Calculated properties

We ran HLE16 on BaSr3Pb4Bi4S2 [Amm2] and found that its average electron effective mass is 0.19 m_e.
When PdAl [P213] is calculated with r²SCAN, the compression modulus is 166 GPa.